DFT results

At the ωB97X-D3(BJ) level, gaseous InMe(OEt) (name: ethoxo(methyl)indium) shows a Hirshfeld charge on the In atom of 0.44 e, a Hirshfeld charge on the methyl ligand of -0.13 e, a Hirshfeld charge on the ethoxo ligand of -0.32 e, a Hirshfeld spin population on the In atom of 0.65, a Hirshfeld spin population on the methyl ligand of 0.23 and a Hirshfeld spin population on the ethoxo ligand of 0.13. According to ωB97X-D3(BJ), gaseous InMe(NEt2) (name: (diethylamido)(methyl)indium) has a Hirshfeld charge on the In atom of 0.38 e, a Hirshfeld charge on the methyl ligand of -0.16 e, a Hirshfeld charge on the diethylamido ligand of -0.22 e, a Hirshfeld spin population on the In atom of 0.69, a Hirshfeld spin population on the methyl ligand of 0.20 and a Hirshfeld spin population on the diethylamido ligand of 0.11.